DFT results

compound & space group & functional & density of states within about 0.2 eV of the Fermi level [states/eV per atom] \\
\hline
Y$_5$Ir$_4$Ni & P4/mmm, #123 & DFT-PBEsol & 0.540 \\